Simulation summary

- bare Rh(111), F atom (bonded to Ta; one of 3 alike) of intact adsorbed TaF5, coverage 1.01 per nm²: r2SCAN+rVV10 bonded F–Ta distance 1.87 Å, vertical distance above the highest heavy atom of the adsorbate-free surface 2.9 Å